First-principles data

harmonic transition-state theory on r²SCAN+rVV10//rev-vdW-DF2 run on the reaction SiClI* → SiI* + Cl* on Ni/Si-terminated NiSi(010) (axes b < a < c) (remark: the same calculation in rev-vdW-DF2 missed its lab check on barriers) finished: log10 k_f(200 °C) in s⁻¹ = 4.8, log10 k_f(300 °C) in s⁻¹ = 6.2, log10 k_f(400 °C) in s⁻¹ = 7.1, log10 of the backward rate constant in site⁻¹ s⁻¹ at 300 °C and unit coverages = 4.6
PBEsol ΔSCF on HSE06 geometries run on HfO2/SiO2 dielectric stack on the (001) surface of Si0.5Ge0.5 constrained in plane to the Si lattice constant, Si atom (bonded to 1 O at 1.65 Å, 1 Cl at 2.07 Å, 1 Si at 2.31 Å and 1 Ge at 2.32 Å; bonded to the added Cl; 0.8 Å into the Si0.5Ge0.5 from the Si0.5Ge0.5/SiO2 interface at the channel's upper face) at a Si dangling bond (backed by one Ge, one O and one Si) with added Cl (charge 0; 0.2 Å into the Si0.5Ge0.5 from the Si0.5Ge0.5/SiO2 interface at the channel's upper face) in a stack (remark: atoms' shifts narrowly missed their lab check; one small model of the interface; the alloy is an ordered stand-in; the frozen core made Si's shifts 12% too large in test molecules) finished: ΔBE (Si 2p, same atom, with defect minus without) = 0.64 eV, initial-state component of the Si 2p CLS vs. the same atom in the defect-free cell = 0.70 eV, final-state contribution to the Si 2p core-level shift relative to the same atom without the defect = -0.06 eV
LAK on r²SCAN geometries run on amorphous In-Ga-Zn-O (In:Ga:Zn = 4:1:1), O atom (bonded to 5 In at 2.19 to 2.41 Å), defect-free, quenched sample 6 (remark: such values missed their lab check; a learned potential made the glass) finished: ¹⁷O quadrupole coupling constant (C_Q) = 2.21 MHz
HSE06 on r²SCAN geometries run on Cd-doped 4H-SiC (P6₃mc, 1.3×10²¹ cm⁻³, 2.78% of C sites substituted), periodic array of neutral dopants, site beside 4 Si (hexagonal), at the undoped r2SCAN lattice, site symmetry 3m, no spin-orbit coupling (remark: not checked against measurements; another form is close in energy, and other methods may prefer it) finished: total magnetization per dopant atom = 0.50 μ_B, Cd local moment = 0.10 μ_B, spin magnetic moment on the atoms coordinating Cd = 0.11 μ_B
detailed balance with unit sticking on r²SCAN+rVV10//rev-vdW-DF2 run on Cu(hfac)(cod) adsorbed on Al/Cu-terminated θ-CuAl2(101), cod: 1,5-cyclooctadiene, hfac: hexafluoroacetylacetonate (remark: the same calculation in rev-vdW-DF2 missed its lab check on binding energies) finished: log10 of the desorption rate constant in s⁻¹ at 200 °C = -10.9, log10 of the desorption rate constant in s⁻¹ at 300 °C = -5.7, log10 of the desorption rate constant in s⁻¹ at 400 °C = -2.0
RPBE-D3//r²SCAN+rVV10 run on acetylacetone (enol) adsorbed on hydroxylated monoclinic ZrO2(001), with 7.5 bridging OH per nm², coverage 0.93 per nm², reacted: split into C5H7O2 (on Zr) and H (on O), 1 O-H bond opened (remark: not checked against measurements; other products may be lower) finished: adsorption energy with surface reaction, referenced to the gas-phase molecule (exothermic negative) = -0.91 eV
PBEsol run on α-cristobalite SiO2(101) with 4.9 single silanols per nm², band of the antisymmetric Ga-O stretch of OH bonded to Ga (one mode per cell) at the reacting site before the step Ga-O-H* + HfCl4 → Ga-O-HfCl3* + HCl (earlier: GaMe3 binds at O-H and loses Me as CH4, then H2O replaces the grafted group's Me with OH, releasing CH4 (twice)), 1.6 nm² cell (remark: such values missed their lab check in r2SCAN+rVV10; another conformer than in r2SCAN+rVV10; less sure, as it couples to atoms that were held) finished: harmonic vibrational frequency = 654 cm-1
HISS run on Ge3≡Ge• dangling bond near the Al2O3/Ge(001) interface, 0.7 Å into the Ge from interface 1, the upper (001) face of Ge against Al2O3, total charge 0, reaction: Ge-H → H in one of that atom's back bonds (remark: one path at one site in one model; a route with other bond changes is lower; not checked against measurements) finished: forward energy barrier = 1.28 eV, activation energy of the reverse reaction = 0.56 eV